Computed values

* an isolated pair of neutral He and Mg atoms, lowest electronic state found, relative to the separate atoms: scalar-relativistic PBE0 (remark: not checked against measurements) interatomic potential at 0.05 Å 5043.6 eV, interatomic potential at 0.07 Å 3249.9 eV, interatomic potential at 0.1 Å 1967.2 eV, interatomic potential at 0.125 Å 1396.4 eV, interatomic potential at 0.15 Å 1032.4 eV, interatomic potential at 0.2 Å 612.8 eV